Simulation summary

[HSE06] VPt7 (I4/mmm), (100) surface, 5.8 Å film: calculated bandgap energy = 0.00 eV
[RPA@r²SCAN] Ti3Cr3Si2 (R32): enthalpy of formation = -0.33 eV atom⁻¹
[r²SCAN] Sc6InGa5 (Immm), neutral Sc-on-Ga antisite (site 2 of 3), 24-atom cell: mean outward NN displacement Δr around the defect = -0.011 Å, largest atomic shift in the host crystal = 0.312 Å
[r²SCAN+rVV10] KMnF4 (P21/c): largest on-site spin moment = 3.411 μ_B [experiment: ordered moment = 3.06 μB (for Mn, low temperature, neutron diffraction)]
[PET-MAD-S 1.6 (machine-learned potential)] In3CuAg4 (No. 156), neutral copper monovacancy, 32-atom cell, from the pure elements (remark: doubtful: the cells may differ in a second way, such as a distortion that only some of them made, so their differences needn't come from the stated change): formation enthalpy = 0.08 eV
[vdW-DF3-opt1] CaMgP (I4/mmm): calculated E_LUMO − E_HOMO = 0.000 eV
[HSE12] SnRhIrLaP (No. 129), (100) face, 8.2 Å film (remark: doubtful: it includes the strain energy of another functional's geometry): E_surf = 1.13 J m-2
[PBEsol] Ni12Pd2Ge7 (No. 174), neutral nickel on the germanium site (site 1 of 3), 42-atom cell, from the pure elements: formation enthalpy = 2.15 eV